DFT results

When MgO (+3.38% shear deformation between [001] and [110]) is calculated with GGA-PBEsol, the bulk modulus is 158 GPa. In the lab, unstrained MgO (cubic, Fm-3m) shows a bulk modulus of 160 GPa.
When Mg₈Si₃Ge (space group Pm-3m, #221) is calculated with r²SCAN, the volume is 21.2 Å³ per atom.